With r2SCAN meta-GGA, we obtain for PtPd<sub>3</sub>Mo<sub>2</sub> (Pmm2) a wavelength (dip in reflectance) of 580 nm and a reflectance (dip in reflectance) of 59 %.